Simulation summary

Calculations on tetragonal As1 Au3 Te4 (space group I-42m) (biaxially strained by +1.5% in the (001) plane) with PET-OMAD-S (machine-learned potential) yield a lowest zone-centre optic mode frequency (negative when imaginary) of 14.13 cm-1.